Simulation summary

Crystal & Case & Functional & Remark & Result \\
\hline
Al_Ga with added F near the a-HfO$_{2}$/a-InGaZnO$_{4}$ interface & in the amorphous InGaZnO$_{4}$, 2.9 Å away from interface 1 & HISS & one site in one model; not checked against measurements & energy change on passivation, atoms exchanged with F$_{2}$ molecules, Fermi level at midgap of amorphous InGaZnO$_{4}$ (negative if exothermic) -2.00 eV; passivation reaction energy at the midgap Fermi level of amorphous InGaZnO$_{4}$, HF consumed and 1/2 H$_{2}$ formed (negative if exothermic) 1.04 eV \\
As vacancy complexed with 2 F near the Al$_{2}$O$_{3}$/As-terminated In$_{0.5}$Ga$_{0.5}$As(001) heterointerface & 1.1 Å into the In$_{0.5}$Ga$_{0.5}$As from its upper (001) interface with Al$_{2}$O$_{3}$, arsenic-terminated (interface 1) & r²SCAN & one site in one model; not checked against measurements & final-minus-initial energy of the passivation reaction, exchanging atoms with molecular F$_{2}$, at E$_{F}$ = E$_{v}$ + E$_{g}$/2 of In$_{0.5}$Ga$_{0.5}$As -9.72 eV; passivation reaction energy (negative if exothermic) from 2 HF, releasing H2 (Fermi level at mid-gap of In0.5Ga0.5As) -4.09 eV \\